Within PET-OMAD-S (machine-learned potential), Ga<sub>5</sub>Li<sub>2</sub> [#127] is found to have an elastic stiffness c44 of 15.95 GPa, a Poisson's ratio (Voigt–Reuss–Hill average) of 0.322, a longitudinal acoustic velocity (polycrystalline average) of 3.743 km s⁻¹, a transverse elastic wave velocity in the polycrystal of 1.917 km s⁻¹ and a Debye temperature (elastic) of 253.3 K. CaO<sub>2</sub>SSn [#123] was studied in MACE-MPA-0 (machine-learned potential), where its elastic stiffness c44 equals 26.28 GPa, its Poisson's ratio (Voigt–Reuss–Hill average) equals 0.249, its longitudinal acoustic velocity (polycrystalline average) equals 5.650 km s⁻¹, its transverse elastic wave velocity in the polycrystal equals 3.267 km s⁻¹ and its Debye temperature (elastic) equals 419.1 K. ZrMoN2 [P-6] was studied in SevenNet-l3i5 (machine-learned potential), where its elastic stiffness c44 equals 69.87 GPa, its Poisson's ratio (Voigt–Reuss–Hill average) equals 0.398, its longitudinal acoustic velocity (polycrystalline average) equals 6.686 km s⁻¹, its transverse elastic wave velocity in the polycrystal equals 2.751 km s⁻¹ and its Debye temperature (elastic) equals 406.3 K. Within MACE-MPA-0 (machine-learned potential), Al<sub>8</sub>As<sub>4</sub>NP<sub>3</sub> [#160] is found to have an elastic stiffness c44 of 31.90 GPa, a Poisson's ratio (Voigt–Reuss–Hill average) of 0.327, an empirical-model Hv of 5.149 GPa, a longitudinal acoustic velocity (polycrystalline average) of 6.466 km s⁻¹, a transverse elastic wave velocity in the polycrystal of 3.276 km s⁻¹ and a Debye temperature (elastic) of 400.6 K. Within DFT-r2SCAN, Mo<sub>2</sub>NbTi [#225] is found to have an elastic stiffness c44 of 23.03 GPa, a Poisson's ratio (Voigt–Reuss–Hill average) of 0.414, a longitudinal acoustic velocity (polycrystalline average) of 5.402 km s⁻¹, a transverse elastic wave velocity in the polycrystal of 2.066 km s⁻¹ and a Debye temperature (elastic) of 275.8 K. B2 HfCo [Pm-3m] was studied in DFT (LDA) (remark: not the ground state), where its elastic stiffness c44 equals 53.46 GPa, its Poisson's ratio (Voigt–Reuss–Hill average) equals 0.380, its longitudinal acoustic velocity (polycrystalline average) equals 4.408 km s⁻¹, its transverse elastic wave velocity in the polycrystal equals 1.941 km s⁻¹ and its Debye temperature (elastic) equals 266.9 K. Al<sub>3</sub>NP<sub>2</sub> [#156] was studied in PET-MAD-S 1.6 (machine-learned potential), where its elastic stiffness c44 equals 52.96 GPa, its Poisson's ratio (Voigt–Reuss–Hill average) equals 0.264, its empirical-model Hv equals 8.248 GPa, its longitudinal acoustic velocity (polycrystalline average) equals 8.136 km s⁻¹, its transverse elastic wave velocity in the polycrystal equals 4.609 km s⁻¹ and its Debye temperature (elastic) equals 594.7 K. L12 Pd<sub>3</sub>Pt [#221] was studied in revPBE, where its elastic stiffness c44 equals 73.91 GPa, its Poisson's ratio (Voigt–Reuss–Hill average) equals 0.371, its longitudinal acoustic velocity (polycrystalline average) equals 4.224 km s⁻¹, its transverse elastic wave velocity in the polycrystal equals 1.912 km s⁻¹ and its Debye temperature (elastic) equals 257.4 K. ordered Sn<sub>0.5</sub>Ge<sub>0.5</sub>Se [#123] was studied in DFT (LDA) (remark: doubtful), where its elastic stiffness c44 equals 21.80 GPa, its Poisson's ratio (Voigt–Reuss–Hill average) equals 0.251, its longitudinal acoustic velocity (polycrystalline average) equals 4.370 km s⁻¹, its transverse elastic wave velocity in the polycrystal equals 2.518 km s⁻¹ and its Debye temperature (elastic) equals 290.4 K. Within MACE-MPA-0 (machine-learned potential), Co<sub>6</sub>Ge<sub>6</sub>Ta [#191] is found to have an elastic stiffness c44 of 63.74 GPa, a Poisson's ratio (Voigt–Reuss–Hill average) of 0.319, a longitudinal acoustic velocity (polycrystalline average) of 5.650 km s⁻¹, a transverse elastic wave velocity in the polycrystal of 2.916 km s⁻¹ and a Debye temperature (elastic) of 413.3 K. Within DFT-PBE, fcc Ti is found to have an elastic stiffness c44 of 57.06 GPa. Within PET-OMAD-S (machine-learned potential), Pb<sub>3</sub>S<sub>2</sub>Se<sub>2</sub>Sr [#166] is found to have an elastic stiffness c44 of 41.78 GPa.